compound & space group & system & theory & remark & result \\
\hline
PZT 50/50 (Pb$_2$ZrTiO$_6$) & R3m & point defect Cr$_{i}$, each chemical potential set to the energy per atom of the pure element & r²SCAN with HSE06 band edges & a lower state may be missing; not checked against measurements & formation energy with Fermi level in mid gap -0.38 eV; most stable charge with Fermi level in mid gap 3 e \\
brookite TiO2 with 1 Al for Ti and 1 P for Ti in 16 formula units & - & lowest arrangement found, stress-free, space group P1 & HSE06 on r²SCAN+rVV10 geometries & not checked against measurements; the brookite cell's phonons weren't tested & computed band gap 3.84 eV \\
a-Ga$_2$O$_3$ & - & O atom (bonded to 3 Ga; 3.08 Å from the defect) at an O vacancy holding one H (charge -1; as H on metal; the missing O was bonded to 3 Ga; nearest metals Ga at 1.6 Å, Ga at 1.6 Å, Ga at 2.1 Å, Ga at 3.3 Å and Ga at 3.4 Å) & HSE06 on r²SCAN geometries & such values missed their lab check; a learned potential made the glass; metals trap two of the electrons, and in HSE06 such forms are almost never as stable as charge +1; the sign means little, as η is near 1 & quadrupole coupling C_Q of ¹⁷O -3.48 MHz \\
the gas-phase dissociative ionization e⁻ + WCl4Br → WCl4 + Br⁺ + 2 e⁻ & - & - & r²SCAN-D4//ωB97X-D3(BJ) & not checked against measurements & thermochemical threshold energy at 0 K 14.13 eV \\